Simulation summary

With HSE06 on r2SCAN geometries, we obtain for a Zn atom (bonded to 3 O; to 4 O without the defect; 2.41 Å from the defect) at an O vacancy (charge 0; the missing O was bonded to 1 In, 1 Ga and 1 Zn; nearest metals In at 1.7 Å, Ga at 1.7 Å, Zn at 2.4 Å, Ga at 3.0 Å and Zn at 3.7 Å) in amorphous InGaZnO₄ with a low mass density of 4.75 g cm⁻³ (remark: such values missed their lab check; a learned potential made the glass) a ⁶⁷Zn quadrupole coupling C_Q (eQV_zz/h) of 48.8 MHz.
Calculations on a lone Na ad-atom on Cu(100) with transition-state theory on RPBE with r2SCAN+rVV10's prefactor (remark: the same calculation in r2SCAN+rVV10 missed its lab check on barriers; only a scale, as the barrier is under 3 kT) yield a surface-diffusion hop rate per path, lowest-barrier direction, 100 °C of 1.4e+11 s⁻¹, a surface-diffusion hop rate per path, lowest-barrier direction, 250 °C of 2.9e+11 s⁻¹ and a surface-diffusion hop rate per path, lowest-barrier direction, 400 °C of 4.4e+11 s⁻¹.
Calculations on the gas-phase reaction Co(dmap)3 → Co(dmap)2 + dmap (dmap: 1-dimethylamino-2-propoxo) with a collision-limit estimate on ωB97M-V//PBE0-D3(BJ) (remark: not checked against measurements; a ground state's spin is unsure) yield a log10 of the upper limit to the high-pressure-limit rate constant (s⁻¹) at 200 °C of 3.8, a log10 of the upper limit to the high-pressure-limit rate constant (s⁻¹) at 300 °C of 6.8 and a log10 of the upper limit to the high-pressure-limit rate constant (s⁻¹) at 400 °C of 8.9.
With r²SCAN, we obtain for O migration by the interstitial mechanism in ScAl (space group Pm-3m) (at the highest saddle for diffusion in three dimensions, O next to 1 Al and 2 Sc) a vibrational quantum of O for the lower of two modes orthogonal to the reaction coordinate (rigid host) of 55 meV and a ħω of O (stiffer of two modes perpendicular to the path, fixed host) of 76 meV.
Calculations on F on O's site in amorphous In-Ga-Zn oxide (In:Ga:Zn = 1:3:2) (at an O site originally bonded to Ga at 1.79 Å, Zn at 1.94 Å, Zn at 2.10 Å, In at 2.41 Å, Fermi level at the conduction band minimum, against ½F2 and ½O2) with DD-PBE0 (remark: a learned potential made the glass; not checked against measurements; one site in one model; the ion has left its site, so it's more like an interstitial near a neutral vacancy) yield a charged-state formation energy (q = -1) of -0.38 eV.
Calculations on the band of the rock of CH3 bonded to Si (the 3rd highest in wavenumber of 4 such; one mode per cell) at the reacting site after the step N-H* + SiMe3(NMe2) → N-SiMe2(NMe2)* + CH4 on (0001)-oriented β-Si₃N₄ with 6.0 NH₂ and 6.0 NH surface species per nm² (cell area 1.5 nm²) with GGA-PBEsol (remark: not checked against measurements; the product may have lower forms) yield an infrared band strength per cell for out-of-plane polarisation of 0.9 km/mol.
Calculations on the reaction SiH3Cl → SiH3* + Cl* (opening one of the surface's Si-O bonds) on dehydrated surface of amorphous SiO₂ bearing strained, exposed Si centers and 1.4 free OH groups per square nanometer (1.45 nm² supercell, gas pressure 10 Pa) with transition-state theory on r2SCAN+rVV10 (remark: this method missed its lab check on sticking probabilities; an unconfirmed saddle; one patch of a glass that a learned potential made; the product can fall back, so it assumes a further step that takes 1 s; the slab has a lower form; with estimated vibrations) yield a log10 of net reaction events per site per second at 150 °C, disregarding competing reactions of 1.5, a log10 of net reaction events per site per second at 250 °C, disregarding competing reactions of -0.4, a log10 of net reaction events per site per second at 350 °C, disregarding competing reactions of -2.4 and a log10 of net reaction events per site per second at 450 °C, disregarding competing reactions of -3.8.
With transition-state theory with Eckart tunneling on ωB97M-V//ωB97X-D3(BJ) (ωB97X-V for some structures), we obtain for the gas-phase protolysis Ru(C2H5)Cp(CO)2 + HCOOH → Ru(C2H5)(HCOO)(CO)2 + CpH (remark: this method missed its lab check on rates) a log10 k at 100 °C (high-pressure limit, k in cm³ molecule⁻¹ s⁻¹) of -34.6, a log10 k at 200 °C (high-pressure limit, k in cm³ molecule⁻¹ s⁻¹) of -30.5, a log10 k at 300 °C (high-pressure limit, k in cm³ molecule⁻¹ s⁻¹) of -27.8 and a log10 k at 400 °C (high-pressure limit, k in cm³ molecule⁻¹ s⁻¹) of -25.9.